* (-111)-oriented monoclinic HfO<sub>2</sub> with a bare surface, band of the rock of CH3 bonded to N (the higher in wavenumber of 2 such; one mode per cell) at the reacting site after the step SiMe3(NMe2) → SiMe3* + NMe2*, supercell cross-section 1.3 nm²: GGA-PBEsol (remark: such values missed their lab check in r2SCAN+rVV10; the product may have lower forms) vibrational frequency in the harmonic approximation 1156 cm-1
* hafnium zirconium oxide HfZrO<sub>4</sub> [Pc, #7], oxygen-site carbon next to hydrogen in an interstitial position, 2Hf+2Zr-coordinated O site (mean 2.19 Å), net spin polarization 1 μB in the -2 charge state and 0 μB in the -3 charge state, -2 state taken in its metastable configuration: r²SCAN (remark: one charge is never the lowest (negative U); this method missed its lab check) (3−/2−) triple acceptor level above the valence band 2.24 eV, (3−/2−) triple acceptor level below the conduction band 2.23 eV
* transition state of the gas-phase protolysis Co(EtCp)2 + HCOOH → Co(EtCp)(HCOO) + EtCpH, doublet path; EtCpH: 1-ethylcyclopentadiene: ωB97X-D3(BJ) breaking Co–C bond length 2.20 Å, Mayer bond index of the breaking Co···C bond 0.96, breaking H–O bond length 1.21 Å, Mayer bond index of the breaking H···O bond 0.46, incipient Co–O bond distance 1.96 Å, Mayer bond order between the bond-forming Co and O atoms 0.47
* amorphous AlN, reaction Al-N + H2S → Al-SH + H-N of one molecule with one Al-N bond, lowest found in a search over such bonds: rev-vdW-DF2 on r2SCAN+rVV10 geometries (remark: the same calculation in r2SCAN+rVV10 missed its lab check on reaction energies; a learned potential made the glass; the search is unsure in glasses with a metal; the attacked bond doesn't fully break) reaction energy ΔE referenced to the isolated molecule and the bare glass, negative if favorable 0.37 eV
* H-covered diamond(001)-2×1, neutral Ge atom on C's site, 1.01 nm² cell: rev-vdW-DF2//r2SCAN+rVV10 (remark: r2SCAN+rVV10 missed its lab check) E<sub>seg</sub>, 9th → 1st (outermost) layer (negative if favorable) -4.66 eV, E<sub>seg</sub>(9→2), negative = favourable -2.87 eV, layer-9-to-layer-3 segregation energy, inter-row position, negative values favour segregation -2.22 eV, E<sub>seg</sub>(9→3), site below a dimer row, negative = favourable 0.15 eV, segregation energy from the ninth to the fourth atomic layer (between the dimer rows), negative if favourable -1.31 eV, segregation energy from the ninth to the fourth atomic layer (under a dimer row), negative if favourable 0.90 eV
* Cu substituted for Si in the [1-10]-tilt Σ9 (221) symmetric grain boundary of fluorite CoSi<sub>2</sub>, area per solute atom of 1.27 nm²: RPBE (remark: not checked against measurements) Rice-Wang change in work of separation per solute atom, solute at its most stable site on either fracture surface (negative if embrittling) -0.08 eV
* added Co atom in a-Al<sub>3</sub>O<sub>3</sub>N, charge state +3, ground-state site in each structural model, averaged over models: r²SCAN (remark: this method missed its lab check; a learned potential made the glass) shortest Co–X distance (X = any atom) 1.80 Å
* MoOI<sub>2</sub> on a tetragonal MoSi<sub>2</sub>(110) surface terminated by both Mo and Si atoms: detailed balance with unit sticking on optB88-vdW//rev-vdW-DF2 (remark: the same calculation in rev-vdW-DF2 missed its lab check on binding energies) log10 of the rate constant for desorption in s⁻¹ at 200 °C -35.2, log10 of the rate constant for desorption in s⁻¹ at 300 °C -25.7, log10 of the rate constant for desorption in s⁻¹ at 400 °C -19.0
* fivefold-coordinated site on GaF<sub>3</sub>(01-12), ligand transfer F* + Al(C2H5)3 → C2H5* + AlF(C2H5)2, which hands C2H5 to a top Ga atom (originally bonded to 5 F), 2.01 nm^2 surface supercell: RPBE//r2SCAN+rVV10 (remark: r2SCAN+rVV10 missed its lab check on barriers; a lower path may exist) barrier height measured from the adsorbed state 0.99 eV, transition state energy with respect to the separated reactants -0.16 eV, activation energy of the reverse reaction, measured from the adsorbed products 0.43 eV
* amorphous Si<sub>3</sub>N<sub>4</sub> terminated with 4.3 F atoms and 4.3 NH groups per nm², etch step (*N)SiF3 + CF4(g) → *N(CF3) + SiF4(g) (CF4 breaking the last Si-N back bond; once the site has reacted with 2 HF), at the Si atom initially coordinated to three F at 1.57, 1.58 and 1.58 Å and one N at 1.67 Å, breaking the 1.67 Å bond, 1.16 nm² supercell: r2SCAN+rVV10 (remark: a structure isn't fully relaxed; one patch of a glass that a learned potential made; one site of one small amorphous model; the surface is metastable, as it has a lower form) Si-F distance at the transition state (a bond that the reaction forms) 1.70 Å, N-C distance at the transition state (a bond that the reaction forms) 2.79 Å, scissile F–C bond length in the transition structure 2.30 Å, scissile Si–N bond length in the transition structure 1.79 Å
* monoclinic ZrO<sub>2</sub> [P2<sub>1</sub>/c, #14], oxygen-site nitrogen next to zirconium-site titanium, charge 0, spin 1/2, on the O site with 3 Zr at a mean 2.09 Å, about C1 symmetry, nucleus: Ti with 6 O at 1.86 to 2.35 Å and 1 N at 1.96 Å, part of the defect, 1.96 Å from the atom with the most spin: DD-PBE0 on HSE06 geometries (remark: this charge is never the stable one) ∫(ρ↑ − ρ↓) dV over the atom's Voronoi cell -0.028 electrons
* fluorine at the Σ3 (111) coherent twin boundary with a [1-10] tilt axis in fcc iridium, on Ir sites, solute coverage 1.3 atoms/nm²: r2SCAN + Landauer transport (remark: this method missed its lab check on pure metals' clean boundaries; may not be converged) solute-induced increase in specific grain boundary resistance 0.134 fΩ m², specific resistance 0.232 fΩ m², mean reflection coefficient for electrons 30.5 %, Landauer conductance per unit area 1.316 ×10¹⁵ S/m²